{"compound": "orthorhombic NH4MnF3 perovskite", "measured": "NH4MnF3 (cubic perovskite, Pm-3m): density = 2.76 g/cm³ (pycnometry)", "method": "r²SCAN+U", "calculated density [g/cm^3]": 2.85, "E_compound − E_competing phases [meV/atom]": -20}